First-principles data

formula, space group, system, theory, remark, result
tetragonal Rh2PtAl, I-4m2, "In substitutional on Al, 1 in 8", BEEF-vdW, -, N(E) within ~0.4 eV of EF 1.017 states/eV per atom
Ba3InSb2O9, P-3m1, -, HSE06, -, bulk elastic modulus 144 GPa
orthorhombic W2NiCuAl4, Pmmm, -, vdW-DF, -, N(E) within ~0.4 eV of EF 0.470 states/eV per atom
(10-11) rhombohedral Hf3N4 surface, R-3m, 14.6 Å film, r²SCAN, -, γ_surf 1.03 J/m²
monoclinic Y3Ag3Al8, C2/m, "Ge substitutional on Al (5-fold site), 1 in 16", r2SCAN+D3(BJ), -, ΔE_sub 0.12 eV
orthorhombic Y2CuTe, Cmcm, -, r2SCAN+SOC, doubtful: it includes the strain energy of another functional's geometry, formation energy -0.89 eV atom⁻¹
(100) tetragonal SrTaIr2Al surface, I-4m2, 6.3 Å film, PBEsol, -, WF 3.92 eV
monoclinic TiPt4Ni3Si8, Pm, "neutral Ni-on-Pt antisite (site 2 of 4), 32-atom cell, from the pure elements", PET-OMat-S (machine-learned potential), -, E_form 0.46 eV
orthorhombic CdZn6O7, Imm2, "neutral vacancy on the O sublattice (site 4 of 4), 28-atom cell", HSE06, -, calculated maximum gap around the Fermi energy 1.667 eV; calculated ε(lowest unoccupied) − ε(highest occupied) 1.667 eV
orthorhombic Ta2WMn, Pmma, -, BEEF-vdW, -, formation energy -0.14 eV atom⁻¹
orthorhombic Ba2HgS3, Pnma, -, HSE06, -, calculated maximum gap around the Fermi energy 2.369 eV; calculated ε(lowest unoccupied) − ε(highest occupied) 2.369 eV
Ag2Cr2TiSe6, P-31m, -, r²SCAN, -, calculated band gap 0.21 eV
trigonal W2S2SeTe, P3m1, "Sb substitutional on Te (site 1 of 2), 1 in 8", rev-vdW-DF2, doubtful: it includes the strain energy of another functional's geometry, ΔE_sub 0.62 eV
monoclinic Ti5Nb3C2N6, Pm, "neutral vacancy on the Nb sublattice (next to 1 C and 5 N), 32-atom cell", TASK, -, N(E) within ~0.4 eV of EF 0.336 states/eV per atom
Sc3RuPt2, P-3m1, -, PBEsol, -, N(E) within ~0.2 eV of EF 0.607 states/eV per atom
tetragonal Mo2RhPt, P4/mmm, "neutral Mo-on-Pt antisite, 32-atom cell, from the pure elements", PET-MAD-S 1.6 (machine-learned potential), -, E_form 1.46 eV